Computed values

Compound	Space group	System	Method	Remark	Result
blue gold (AuIn2)	-	-	r2SCAN with spin–orbit coupling	not checked against measurements	ρ₀λ product (constant mean free path approximation) 11.6 ×10⁻¹⁶ Ω m²
SiMe3(NMe2) adsorbed on amorphous Al2O3 with 7.2 OH per nm²	-	intact molecule, surface coverage 0.90 nm^-2	RPA+rSE@PBEsol//r2SCAN+rVV10	not checked against measurements; one small patch, and a learned potential made the glass; the surface is metastable, as it has a lower form	electronic adsorption energy ΔE_ads, exothermic negative -1.20 eV
the gas-phase dissociation Pd(allyl)(OH)⁻ → Pd(allyl)⁻ (rearranged) + OH	-	-	ωB97M-V//ωB97X-D3(BJ)	not checked against measurements	dissociation energy at 0 K 3.47 eV
gas-phase reaction [ZnEtCl]2 → 2 ZnEtCl	-	-	r2SCAN-D4//PBE0-D3(BJ)	not checked against measurements	ΔH_diss(298 K) 72.0 kJ mol⁻¹
a-SiO2 slab with 4.1 surface OH per nm²	-	dichlorobis(cyclopentadienyl)hafnium adsorbed on a full inhibitor layer of (dimethylamino)trimethylsilane (bound by SiMe3(NMe2) + H* → SiC3H9* + C2H7N; 2.8 per nm²), 1.45 nm² of surface per supercell	transition-state theory on optB88-vdW//r2SCAN+rVV10	not checked against measurements; one patch of a glass that a learned potential made; the slab has a lower form; with estimated vibrations	Arrhenius E_a for molecular desorption at 250 °C 0.73 eV; log10(k_des/s⁻¹) for molecular desorption at 150 °C 8.9; log10(k_des/s⁻¹) for molecular desorption at 250 °C 10.6; log10(k_des/s⁻¹) for molecular desorption at 350 °C 11.7
orthorhombic (Pca2_1) Hf0.5Zr0.5O2(001) ferroelectric capacitor with W(110) electrodes at zero bias	-	8 cation planes thick, ordered alloy, bcc W strained to fit the film, single domain, polarization counted from cubic fluorite, with Si in place of all the outermost cations at its top interface, polarized toward the top interface	r2SCAN+rVV10	not checked against measurements	zero-field surface-normal polarization of the local structure at mid-thickness (cubic fluorite taken as P = 0) 52.5 μC cm⁻²; dielectric displacement at the film centre 51.7 μC cm⁻²; through-thickness strain in the middle of the film relative to bulk strained to the same in-plane lattice 0.0 %; average out-of-plane polar off-centering of cations relative to anions in the bulk 0.29 Å
In + Sn system (two neutral atoms in free space)	-	for the lowest-energy unrestricted determinant found	scalar-relativistic ωB97M-V	unlike r2SCAN's	2M_S at R = 0.35 Å 1; 2M_S at R = 0.5 Å 3
H–Si bond cleavage in adsorbed SiH on Mo(321), leaving H* and Si*	-	-	harmonic transition-state theory on RPBE//rev-vdW-DF2	-	log10 k_fwd (s⁻¹) at 200 °C 12.9; log10 k_fwd (s⁻¹) at 300 °C 12.9; log10 k_fwd (s⁻¹) at 400 °C 13.0; lg(k_rev/s⁻¹) at 300 °C, site-normalised, unit coverages 6.9
InGaZnO4 (amorphous, quench rate = 3 K/ps)	-	Ga atom (bonded to 5 O at 1.89 to 1.99 Å), non-defective cell, melt-quench realization 8	HSE06 on r2SCAN geometries	such values missed their lab check; a learned potential made the glass	⁷¹Ga quadrupole coupling constant (C_Q) 4.4 MHz
SiHF2* → SiF2* + H* on the Si-terminated NbSi2(10-12) surface	-	-	harmonic transition-state theory on rev-vdW-DF2	this method missed its lab check on barriers	log10 k_fwd (s⁻¹) at 200 °C 10.5; log10 k_fwd (s⁻¹) at 300 °C 11.0; log10 k_fwd (s⁻¹) at 400 °C 11.3; lg(k_rev/s⁻¹) at 300 °C, site-normalised, unit coverages 8.7
gaseous SiEt(OMe)2	-	name: ethyldimethoxosilicon	ωB97M-V//ωB97X-D3(BJ)	not checked against measurements	vertical ionization energy 7.07 eV; adiabatic IP 5.73 eV; E(neutral) − E(anion) with both at the neutral equilibrium geometry 0.44 eV; AEA 1.27 eV; anion vertical electron detachment energy (VEDE) 1.95 eV
amorphous GaZnO_x (Ga/Zn = 2/1)	-	Zn atom (with a share of the trapped electrons; neighbours O at 1.94 and 2.04 Å; nearest metal Zn at 2.33 Å; 2.61 Å from the defect) at interstitial H (charge -1; as a hydroxyl; nearest metals Zn at 2.4 Å, Zn at 2.5 Å, Zn at 2.6 Å, Zn at 2.8 Å and Ga at 2.8 Å)	DFT-r2SCAN	such values missed their lab check; a learned potential made the glass; metals trap two of the electrons, and in HSE06 such forms are almost never as stable as charge +1; includes a lasting rearrangement of the glass	C_Q(⁶⁷Zn) 42.3 MHz; η (EFG) 0.56
V_O in a-In-Ga-Zn-O (In:Ga:Zn = 2:1:1)	-	simulation cell of 171 atoms, sample ID 1	DD-PBE0	a learned potential made the glass; not checked against measurements; corrected for the glass's own relaxation	depth of the thermodynamic transition level ε(+2/0) below the CBM, using the most stable site for each charge 0.15 eV
c-In2O3	-	S-for-O substitution, minimum-energy configuration at every charge state	DD-r2SCAN	not checked against measurements	algebraically smallest eigenvalue of P_ij, the elastic dipole tensor, in the 0 charge state (positive if the crystal expands) 11.6 eV; intermediate eigenvalue of the elastic dipole tensor in charge state 0 (positive for lattice expansion) 14.1 eV; highest principal component of the elastic dipole tensor, P_max (charge state 0, positive for expansion of the host) 21.4 eV
reaction (MeCp)* → cyclo[C(CH2)CHCHCHCH]* + H* on Rh(211)	-	-	harmonic transition-state theory on r2SCAN+rVV10//rev-vdW-DF2	the same calculation in rev-vdW-DF2 missed its lab check on barriers; the slab's lower magnetic state isn't used	log10 k_fwd (s⁻¹) at 200 °C 10.4; log10 k_fwd (s⁻¹) at 300 °C 10.7; log10 k_fwd (s⁻¹) at 400 °C 11.0; lg(k_rev/s⁻¹) at 300 °C, site-normalised, unit coverages 6.1
a-TiO2 slab with 4.1 surface OH per nm²	-	reaction O-H* + Ti(NMe2)4 → O-Ti(NMe2)3* + HNMe2 (Ti(NMe2)4 = tetrakis(dimethylamido)titanium) at a full inhibitor layer of aniline (bound by aniline + OH* → C6H6N* + H2O; 2.7 per nm²), less one molecule per cell,, 1.46 nm² slab cell, gas phase at 10 Pa	transition-state theory on rev-vdW-DF2//r2SCAN+rVV10	not checked against measurements; one patch of a glass that a learned potential made; with estimated vibrations	log10(r_net / s⁻¹) per site at 150 °C, competing reactions neglected 1.5; log10(r_net / s⁻¹) per site at 250 °C, competing reactions neglected 0.4; log10(r_net / s⁻¹) per site at 350 °C, competing reactions neglected -0.4
V_O near the Al2O3/4H-SiC(0001) interface	-	depth 5.9 Å in a-Al2O3 from interface 1 with the Si face (0001) of 4H-SiC, site with 3 Al neighbours	DFT-HSE06	one site in one model; a metastable level; includes a wider rearrangement of the stack; not converged with the cell's size; a lower structure may be missing; this method missed its lab check	thermodynamic charge-state transition energy (+2/+1) measured from the valence band top of 4H-SiC 2.08 eV; E_CBM − ε(+2/+1) in 4H-SiC 1.05 eV; (+2/+1) charge transition level above the a-Al2O3 VBM 4.23 eV; depth of the (+2/+1) defect level below the conduction band edge of amorphous Al2O3 1.20 eV
reaction AlH2(Cp)* → AlH(Cp)* + H* on Al-terminated γ-TiAl(110)	-	-	rev-vdW-DF2	this method puts whole depositions too far uphill; a bond is so stretched that an adsorbate may be little more than its pieces	ΔE_r (each adsorbed species calculated separately) -0.31 eV
the gas-phase dissociative electron attachment e⁻ + AlMe2(acac) → AlMe(acac) + CH3⁻	-	acac: acetylacetonato	ωB97M-V//ωB97X-D3(BJ)	not checked against measurements	0 K thermochemical threshold energy 3.84 eV
metathesis reaction MoBr4 + Si2H6 → MoHBr3 + SiH3SiH2Br in the gas phase	-	-	PBE0-D3(BJ)//ωB97X-D3(BJ)	not checked against measurements	transition-state enthalpy relative to the separated reactants at 298 K for the triplet pathway 79.0 kJ mol⁻¹
F-terminated wurtzite ZnO(10-10) with 11.9 F/nm²	-	reaction Zn(HCOO)* + F* + HCOOH(g) → Zn(HCOO)2* + HF(g) at a top Zn atom (originally bonded to 4 F and 1 O), periodic surface cell, 1.34 nm² in area	ωB97M-V//r2SCAN+rVV10	not checked against measurements; the surface is metastable, as it has a lower form	reaction energy ΔE for taking up the ligand -0.60 eV
NH3 on hydroxylated hexagonal La2O3(0001) at 10.0 OH nm⁻²	-	intact molecule, surface coverage 0.83 nm^-2	RPA+rSE@PBEsol//r2SCAN+rVV10	not checked against measurements; one of several forms of this termination; the surface is metastable, as it has a lower form; a bond of the surface opens	electronic adsorption energy ΔE_ads, exothermic negative -0.66 eV
H-occupied O vacancy in amorphous Ga-Zn oxide with Ga:Zn = 1:1	-	average, 8 sites, each with 2 Ga + 1 Zn around it	DFT-HSE06	a learned potential made the glass; not checked against measurements	ΔE_fill per H from H2 gas, empty vacancy q = 0, filled vacancy q = +1, E_F at CBM (negative = energetically favourable) 0.29 eV; ΔE_fill per H from H2 gas, empty vacancy q = +2, filled vacancy q = +1, E_F at CBM (negative = energetically favourable) -1.09 eV
AlN	P6_3mc, No. 186	Al primary knock-on atom (PKA), wurtzite, coordinated by 4 N, 192-atom supercell at 0 K, recoil away from a neighbor about 3° off their bond axis, 67° from the direction to a bonded neighbor, 72° from the c axis, impact parameter 1.3 Å with the Al atom 4.2 Å ahead	r2SCAN molecular dynamics	not checked against measurements; from the kinematics of one head-on collision with a free atom	E_min of H ions to transfer E_d (any surviving defect) 205 eV; E_min of He ions to transfer E_d (any surviving defect) 63.1 eV; E_min of B ions to transfer E_d (any surviving defect) 34.8 eV; E_min of F ions to transfer E_d (any surviving defect) 29.3 eV; E_min of Ar ions to transfer E_d (any surviving defect) 29.5 eV; E_min of As ions to transfer E_d (any surviving defect) 36.5 eV
first transition state in the aqueous cleavage of the Si-O bond of Si(C3H7)(OH)2-OSiH3 (a cluster model of a low-k film or a silane's monolayer) by water (helped by H3PO4)	-	3 further explicit waters, etchant at 1 mol/L, associative path; at this point: Si-O forms	B3LYP-D4/C-PCM	-	Si(central)–O(leaving) bond length 1.733 Å; imaginary frequency magnitude 65 cm-1; incipient Si–O bond length 2.202 Å; bond angle between the attacking and departing groups 170 degrees
Li3Au	Fm-3m	r2SCAN structure	DFT-HSE06	the lattice has imaginary phonons at 295 K in one or more functionals	specific Sharvin conductance, (001) plane 0.650 ×10¹⁵ S/m²; specific Sharvin conductance, (110) plane 0.590 ×10¹⁵ S/m²; specific Sharvin conductance, (111) plane 0.630 ×10¹⁵ S/m²
SiI3CH3* → CH3* + SiI3* on the Si-terminated TiSi(210) surface (b < c < a)	-	-	r2SCAN+rVV10//rev-vdW-DF2	the same calculation in rev-vdW-DF2 missed its lab check; only an estimate, as no saddle converged; further bonds break past the saddle	saddle-point energy with respect to the gaseous reactant -0.38 eV
O + Cr system (two neutral atoms in free space)	-	stationary O atom bombarded by Cr at the stated lab energy, classical treatment, repulsive wall only, lowest state found	scalar-relativistic r2SCAN	not checked against measurements	nuclear stopping cross section per target atom at a projectile energy of 425 eV 299 eV Å²; nuclear stopping cross section per target atom at a projectile energy of 1275 eV 537 eV Å²; nuclear stopping cross section per target atom at a projectile energy of 4250 eV 886 eV Å²; nuclear stopping cross section per target atom at a projectile energy of 12750 eV 1110 eV Å²
polar orthorhombic (Pca21) HfO2 with Te on 12.5% of the cation sites	-	stress-free, one quasi-random Hf28Te4O64 cell	r2SCAN+rVV10	not checked against measurements	calculated energy band gap (counting any defect levels) 3.7 eV
N2H4* + F* → NH2NH* + HF* on Ir(111) (7.8 F/nm² precoverage)	-	slab area 1.03 × 10⁻¹⁴ cm² per cell	r2SCAN+rVV10//rev-vdW-DF2	the same calculation in rev-vdW-DF2 missed its lab check on clean surfaces' barriers; a lower minimum lies just before the saddle	transition-state energy relative to the separately adsorbed reactants 0.56 eV
ZB InP	-	Nb-for-In substitution, q = +2, no scattering by free electrons or holes	PBEsol (partly with r2SCAN force constants) + T-matrix and Boltzmann transport	the same calculation in r2SCAN missed its lab check on dopants that give free carriers; the defect's scattering is probably a little low; from a small supercell, whose images affect the defect strongly	lattice thermal conductivity (LTC) with 1 × 10^17 defects/cm^3 at room temperature 51.0 W/m-K; lattice thermal conductivity at room temperature for a defect concentration of 1 × 10¹⁸ cm⁻³ 49.4 W/m-K; κ_ph (T = 300 K, n_def = 1 × 10¹⁹ cm⁻³) 39.5 W/m-K; κ_latt(300 K) at a defect concentration of 1×10²⁰ cm⁻³ 19.8 W/m-K; 300 K lattice thermal conductivity at a defect density of 1E21 cm-3 8.24 W/m-K
bare W(110)	-	reaction HfCp2Me2 → Hf(C5H5)2Me* + Me* (HfCp2Me2 = bis(cyclopentadienyl)dimethylhafnium) at a full inhibitor layer of (dimethylamino)trimethylsilane (bound by SiMe3(NMe2) → SiC5H14N* + ½ H2; 2.0 per nm²), less one molecule per cell,, 1.48 nm² cell, gas at 10 Pa	transition-state theory on r2SCAN+rVV10	not checked against measurements; with estimated vibrations	log10 of the forward rate per site in s⁻¹ at 250 °C, ignoring the reverse reaction 4.1